First-principles data

Q: What does at 0 K, r2SCAN give for rhombohedral Tl4BSe3Cl [R3m]?
A: The largest clamped Pockels coefficient r is 16.24 pm/V, the clamped n³r in the best direction is 280.9 pm/V and the largest clamped n³r over the permittivity along the field is 10.28 pm/V.